Simulation summary

With r²SCAN + harmonic transition-state theory, we obtain for an O vacancy near the interface of SiO2 with the polar basal-plane faces of 4H-SiC, model 4 (5.1 Å into the amorphous SiO2 from interface 1, the Si face, (0001), of 4H-SiC against SiO2, total charge 0, reaction: Si-Si + a free H atom → Si• + H-Si, or a bridge of H) (remark: one path at one site in one model; may include a change elsewhere in the stack; only H's modes are counted; no tunnelling; not checked against measurements) a reverse H/D kinetic isotope effect at 125 °C of 4.5 and a reverse H/D kinetic isotope effect at 400 °C of 2.3.
With r²SCAN, we obtain for the Mn-F pair (Mn on Cu's site and interstitial F) in CuAl2 (space group I4/mcm) (θ phase structure, 96-site supercell) a distance between the manganese and fluorine atoms in the most energetically favorable arrangement found of 3.31 angstrom.
With LAK on r²SCAN geometries, we obtain for bulk GaN (P63mc) in which tin occupies 6.25% of the nitrogen positions (impurity density 2.7×10²¹ cm⁻³) (periodic dopants in the neutral charge state, lattice vectors of the r2SCAN-relaxed undoped host, spin-orbit effects omitted) (remark: not checked against measurements) a ratio of doped to undoped valence-band velocity, folding-corrected, at the level for one hole per dopant of 0.94, a retained spectral weight of the unfolded valence band at the energy corresponding to one hole per dopant of 53 %, a Sn share of the valence band at the Fermi level for one hole per dopant of 0.3 % and a fraction of undoped valence-band states on the atom that the dopant replaces, at E_F for one hole per dopant of 4.7 %.
Calculations on gaseous Bi(SH)2 (name: bis(sulfanyl)bismuth) with binary-encounter-Bethe (BEB) theory on G0W0 levels//ωB97X-D3(BJ) (remark: not checked against measurements) yield a k_iz (Maxwellian, T_e = 2 eV) of 9.9e-16 m³/s, a k_iz (Maxwellian, T_e = 3 eV) of 6.2e-15 m³/s, a k_iz (Maxwellian, T_e = 5 eV) of 3.2e-14 m³/s and a k_iz (Maxwellian, T_e = 10 eV) of 1.3e-13 m³/s.
With r²SCAN, we obtain for a •Si≡O_3 centre near the Si(001)/SiO2 interface (model 4) (3.3 Å into the amorphous SiO2 from interface 1, total charge 0, reaction: Si• + H2O → Si-OH + H) (remark: one path at one site in one model; the bonds that change differ from those named; a higher saddle may be missing; only one step of a longer route, starting from an intermediate; not checked against measurements) a transition-state energy relative to the isolated neutral dangling bond and gas-phase H2O of -0.05 eV.
Calculations on the Hf-doped (11-22)[1-100] symmetric tilt GB in hcp Ru (Ru substitutional site, 2.3 Å off the boundary plane, 1 solute/0.95 nm²) with r²SCAN (remark: this method missed its lab check) yield a segregation energy from substitutional solution in bulk ruthenium (negative when the solute is bound) of -0.16 eV.
Calculations on a Cu dopant on a Hf site in 1T-HfS2 with r²SCAN+rVV10 (remark: this charge state isn't settled) yield a net atomic charge of Cu from Bader analysis, defect charge state -1 of 0.85 e.
With HSE06 (partly with r²SCAN force constants) + T-matrix and Boltzmann transport, we obtain for a Rh dopant on an In site in GaInO4Zn (space group No. 160) (direction-averaged, ordered cell, neutral charge state, n_def = 1×10^20 cm^-3) (remark: the same calculation in r2SCAN missed its lab check; the real, disordered material conducts heat much less well) a κ_L at 200 K of 40.1 W m-1 K-1, a κ_L at 400 K of 16.6 W m-1 K-1 and a κ_L at 600 K of 10.4 W m-1 K-1.